Calculated properties

La-substituted polar orthorhombic Hf0.5Zr0.5O2 with La on 12.5% of cation sites and 3.12% of the O sites vacant to compensate it, (001) film at +2% biaxial strain, one quasi-random Hf14Zr14La4O62 cell, single domain, axis 1 the long one and 3 along the polarization as counted from fluorite by r2SCAN+rVV10 (remark: not checked against measurements; the polar phase is strongly distorted) → stiffness coefficient C11 234 GPa, stiffness coefficient C22 328 GPa, stiffness coefficient C33 338 GPa, stiffness coefficient C23 116 GPa, stiffness coefficient C13 88 GPa, stiffness coefficient C12 79 GPa
the aqueous conversion of [In(C6H5N3)(H2O)5]³⁺ (octahedral, singlet, ligand bound by 1 ring N, protonated at ring N) to [In(C6H5N3)(H2O)7]³⁺ (square antiprismatic, singlet, ligand bound by 1 ring N, protonated at ring N), balanced by liquid water; ligand, in any protonation state: benzotriazole by r2SCAN-D4/SMD//B3LYP-D4 with no outer waters (remark: not checked against measurements) → ΔG° at 25 °C 27.7 kJ mol⁻¹